Calculated properties

Crystal & Symmetry & Theory & Remark & Mixing enthalpy with respect to C2/m SrN and C2/m SrP [meV/atom] \\
\hline
Sr4PN3 & Cm & PET-OMAD-S (machine-learned potential) & doubtful: the cell and its end members may not have kept one structure & 12.03 \\